First-principles data

| crystal | symmetry | theory | remark | result |
|---|---|---|---|---|
| orthorhombic SnGaIn | Fmmm, orthorhombic | r²SCAN | elastically unstable | volumetric mass density 6.95 g cm⁻³ |
| orthorhombic ZnSr2As2 | Cmc21, orthorhombic | r2SCAN+rVV10 shifted to the HSE06 gap | - | refractive index along the a axis at 589 nm 3.62; refractive index along the b axis at 589 nm 3.46; c-axis refractive index at 589 nm 3.47 |
| tetragonal MnK2H5 | P4/mmm, tetragonal | r²SCAN | - | average spin moment per Mn atom including induced moments 3.74 μ_B |
| hexagonal VCrSe4 | P-6m2, hexagonal | r2SCAN+rVV10 | - | electron occupation of the 3d subshell per chromium atom 5.0; occupied Cr 3d band center relative to the valence band maximum -2.24 eV; electron occupation of the 3d subshell per vanadium atom 3.8; occupied V 3d band center relative to the valence band maximum -2.13 eV; electron occupation of the 4p subshell per selenium atom 4.3; occupied Se 4p band center relative to the valence band maximum -3.01 eV |